[hybrid DFT (HSE06)] K2Cu2PdCl6 (C2/m): calculated smallest valence-to-conduction band separation at the same k-point = 1.90 eV, calculated band gap with SOC = 1.80 eV
[hybrid DFT (HSE06)] tetragonal KTl2PaF8 (I-4m2, no. 119): calculated smallest valence-to-conduction band separation at the same k-point = 4.60 eV, calculated band gap with SOC = 4.34 eV, calculated direct gap E_g,dir with spin-orbit coupling included = 4.39 eV
[hybrid DFT (HSE06)] PdBrCl (P21/c): calculated smallest valence-to-conduction band separation at the same k-point = 2.34 eV, calculated band gap with SOC = 2.23 eV
[hybrid DFT (HSE06)] monoclinic Cs2B2S7 (C2/c, no. 15): calculated smallest valence-to-conduction band separation at the same k-point = 3.94 eV, calculated band gap with SOC = 3.86 eV